First-principles data

scalar-relativistic ωB97M-V predicts that an isolated pair of neutral Nb and Lu atoms (lowest electronic state found, relative to the separate atoms) (remark: not checked against measurements) has an interaction potential at an internuclear distance of 0.35 Å of 9789.5 eV, an interaction potential at an internuclear distance of 0.4 Å of 6704.3 eV, an interaction potential at an internuclear distance of 0.45 Å of 4712.5 eV, an interaction potential at an internuclear distance of 0.5 Å of 3332.6 eV, an interaction potential at an internuclear distance of 0.6 Å of 1732.5 eV and an interaction potential at an internuclear distance of 0.7 Å of 977.4 eV.